DFT results

We ran HISS on a 2D slab of Br1 H1 Hf1 Se1 and found that its computed largest Eg near the Fermi energy is 3.409 eV and its computed E_LUMO − E_HOMO is 3.409 eV.
We ran LDA on an Ir_{Fe}^0 center in Fe3 Ir1 Sc2 in R-3m (24 atoms per supercell) and found that its electronic density of states near the Fermi level (within about 0.4 eV) is 0.952 states/eV per atom, its spin polarisation in the vicinity of the Fermi level is -16.12 %, its net spin magnetization integrated over the cell is 20.54 μ_B and its max. atomic spin moment ms is 2.065 μ_B.
We ran rMS-RPBEl on Al7 Ga2 W2 (010) in C2/m (t_film = 12.2 Å) (remark: doubtful: it includes the strain energy of another functional's geometry) and found that its E_surf is 1.4 J/m².
We ran r²SCAN+D3(BJ) on Mg5 O6 V1 in C2/m and found that its computed largest Eg near the Fermi energy is 1.838 eV and its computed E_LUMO − E_HOMO is 1.838 eV.
When Ge1 S2 in P21/c is calculated with PET-MAD-S 1.6+D3(BJ) (machine-learned potential), the bulk elastic modulus is 16 GPa. Experiment gives Ge1 S2 (amorphous) a bulk modulus of 13.5 GPa.
We ran r²SCAN on P substituting for N in ZrWN in P4/nmm (1 in 8) and found that its substitutional energy is 1.8 eV.
When PuGa2 in Fd-3m is calculated with HSE06, the computed bandgap energy is 0.0 eV.
We ran r²SCAN+D3(BJ)+SOC on a Sn_{Pd}^0 center in Pd1 Pt6 Sn1 in P4/mmm (supercell size: 32 atoms, reference: pure elements) (remark: doubtful) and found that its defect formation energy is -1.1 eV.
We ran r²SCAN on Pt5 S2 Se2 in Pc and found that its electronic density of states near the Fermi level (within about 0.4 eV) is 0.297 states/eV per atom and its mixing energy relative to Pt5Se4 and Pt5S4 in the P21/c structure is 5.495 meV per atom.
We ran PBEsol on Cu1 O3 Y1 (010) in Pbcm (t_film = 18.2 Å) and found that its CBM depth below vacuum is 4.9 eV.
When a H_{i}^0 center in Ni1 O6 Sr1 Te1 in P312 (27 atoms per supercell) is calculated with PBEsol+SOC, the net spin magnetization integrated over the cell is 1 μ_B, the max. atomic spin moment ms is 0.687 μ_B and the magnitude of the largest atomic orbital magnetic moment is 0.052 μ_B.
We ran PBEsol+D3 on a v_{As}^0 center (site 1 of 6) in Al2 As3 Ga1 in Pm (24 atoms per supercell) (remark: doubtful) and found that its net spin magnetization integrated over the cell is 0.247 μ_B and its max. atomic spin moment ms is 0.051 μ_B.
When a Ge_{P} center in O4 P1 Tl3 in P63 (substituted fraction x = 1/4) is calculated with PBEsol, the computed largest Eg near the Fermi energy is 2.391 eV and the computed E_LUMO − E_HOMO is 0.000 eV.
We ran rVV10 on a neutral Al vacancy in Sr3AlO4H in I4/mcm (36-atom cell) and found that its net spin magnetization integrated over the cell is 2.999 μ_B and its max. atomic spin moment ms is 0.554 μ_B.
We ran PBEsol on Bi1 O6 Ru2 in P-31m and found that its bulk elastic modulus is 139 GPa.
When Cu substituting for Ni (site 1 of 2) in Hf2TiPd2Ni2Sb4 in P1 (1 in 6) is calculated with PBEsol, the substitutional energy is 0.8 eV.
We ran r²SCAN on Nb2V2W3 in Cm and found that its electronic density of states near the Fermi level (within about 0.4 eV) is 0.874 states/eV per atom.
When Al1 Ga2 N2 P1 (100) in Imm2 (t_film = 6.8 Å) is calculated with HSE06, the computed bandgap energy is 2.8 eV.
We ran LDA on Br3 Cl1 O2 Os2 in C2 and found that its computed bandgap energy is 0.0 eV.
We ran PBEsol on a neutral Te interstitial in Mg2CdHg4Te7 in Cm (42-atom cell, from the pure elements) and found that its defect formation energy is 1.2 eV.
We ran HSE06 on Al1 La3 O1 in Pm-3m and found that its electronic density of states near the Fermi level (within about 0.4 eV) is 0.494 states/eV per atom.
We ran PBEsol on Al3 La2 Pt4 Sn1 in P-4m2 and found that its bulk elastic modulus is 124 GPa.
We ran LDA on a Mn_{Si} center (site 2 of 3) in Ge13 Si3 in Cm (substituted fraction x = 1/12) (remark: doubtful: it includes the strain energy of another functional's geometry) and found that its substitutional energy is 2.1 eV.
We ran PBEsol on Ge1 N1 Sc2 in P63/mmc and found that its electronic density of states near the Fermi level (within about 0.2 eV) is 0.297 states/eV per atom, its VRH shear modulus G is 90.06 GPa, its Young's modulus E in the Hill approximation is 219.7 GPa, its stiffness matrix element C11 is 242.8 GPa, its stiffness matrix element C12 is 69.36 GPa and its stiffness matrix element C13 is 73.75 GPa.